transition-state theory on RPBE//r2SCAN+rVV10 run on H-passivated Si(001)-2×1, except at the reaction site, with a single Ge atom in the closest non-bonded top-layer site of the same type, reaction Cl* + H* → HCl(g) (recombinative desorption) at neighbouring atoms of two dimers in one row (Si-Cl and Si-H), 2.36 nm² cell (remark: r2SCAN+rVV10 missed its lab check on barriers; a lower path may exist; the saddle may be that of another motion) finished: lg(k/s⁻¹) at 400 °C = -6.6, lg(k/s⁻¹) at 600 °C = -1.7, lg(k/s⁻¹) at 800 °C = 1.4, lg(k/s⁻¹) at 1000 °C = 3.5
transition-state theory on rev-vdW-DF2//r2SCAN+rVV10 run on 2×1 reconstruction of the clean Si(001) surface, reaction SiH2Cl2(g) → SiHCl2* + H* (dissociative adsorption) at facing atoms of two dimer rows (bare Si and bare Si), 2.36 nm² cell (remark: r2SCAN+rVV10 missed its lab check on barriers; a state with two lone dangling bonds may have a lower, spin-polarized form) finished: base-10 logarithm of the rate constant (s⁻¹) at 800 °C, with the adsorbed state as the initial state = 11.7, base-10 logarithm of the rate constant (s⁻¹) at 1000 °C, with the adsorbed state as the initial state = 11.7